First-principles data

When Lu2FeCoC2 [Pmmm] (+2.4% biaxial strain in the (100) plane, other dimensions held) is calculated with GGA-PBEsol (remark: doubtful), the strain energy is 18.42 meV atom⁻¹.
When NiCoFe2B2 [Pma2, orthorhombic] (+1.5% biaxial strain in the (001) plane) is calculated with GGA-PBEsol (remark: doubtful), the strain energy is 4.425 meV atom⁻¹.
When fergusonite LaNbO4 [C2/c] (+0.5% biaxial strain in the (010) plane) is calculated with GGA-PBEsol, the strain energy is 0.520 meV atom⁻¹ and the average in-plane normal stress (+ tensile, − compressive) is 1.325 GPa.
When HfZr2TiO8 [Cmm2] (+2.4% biaxial strain in the (001) plane, other dimensions held) is calculated with PET-MAD-S 1.6+D3(BJ) (machine-learned potential), the strain energy is 18.62 meV atom⁻¹ and the average in-plane normal stress (+ tensile, − compressive) is 9.675 GPa.
When a sheet of WTe2 (+1.6% uniaxial strain in its plane, at right angles to a shortest lattice vector, other dimensions held) is calculated with r2SCAN+rVV10, the strain energy is 2.660 meV atom⁻¹ and the uniaxial stress (tension positive) is 1.477 N/m.
We ran MACE-MPA-0 (machine-learned potential) on Ti3Zr4N7 [C2/m, monoclinic] (-2% biaxial strain in the (001) plane) and found that its strain energy is 12.33 meV atom⁻¹ and its average in-plane normal stress (+ tensile, − compressive) is -9.043 GPa.
We ran GGA-PBE on cubic perovskite ZrBaO3 (-0.8% biaxial strain in the (110) plane) and found that its strain energy is 2.025 meV atom⁻¹ and its average in-plane normal stress (+ tensile, − compressive) is -2.482 GPa.
We ran MACE-MPA-0 (machine-learned potential) on Ni5Lu [P6/mmm, hexagonal] (-2.4% biaxial strain in the (11-20) plane) and found that its strain energy is 14.76 meV atom⁻¹ and its average in-plane normal stress (+ tensile, − compressive) is -7.651 GPa.
We ran MACE-MPA-0 (machine-learned potential) on cubic TiS2 (+0.75% biaxial strain in the (001) plane) and found that its strain energy is 0.383 meV atom⁻¹ and its average in-plane normal stress (+ tensile, − compressive) is 0.396 GPa.
We ran WC on AlInN2 [R-3m, rhombohedral] (+1% biaxial strain in the (0001) plane, other dimensions held) and found that its strain energy is 3.185 meV atom⁻¹ and its average in-plane normal stress (+ tensile, − compressive) is 5.144 GPa.
We ran SevenNet-l3i5 (machine-learned potential) on Al2Ga2GeO8 [Cm, monoclinic] (+2% uniaxial strain along [001], other dimensions held) and found that its strain energy is 3.987 meV atom⁻¹ and its uniaxial stress (+ tensile, − compressive) is 5.839 GPa.
When Al3InO6 [R3, rhombohedral] (+2.4% biaxial strain in the (0001) plane, other dimensions held) is calculated with MACE-MPA-0 (machine-learned potential), the strain energy is 17.75 meV atom⁻¹ and the average in-plane normal stress (+ tensile, − compressive) is 11.46 GPa.